Computed values

hydroxylated α-cristobalite SiO₂(101) (single silanols, 4.9 OH/nm²), band of the C-C stretch of CH bonded to two C and Ru (mixed with the bend of CH bonded to two C and Ru; scissor of CH2 bonded to C and Ru; one mode per cell) at the reacting site after the step O-H* + Ru(EtCp)(dmpd) → O-Ru(dmpd)* + EtCpH (dmpd = 2,4-dimethylpentadienyl), simulation cell of 1.6 nm²
functional: PBEsol
remark: the product may have lower forms
mean bond length ⟨r⟩ of the stretching bonds: 1.432 Å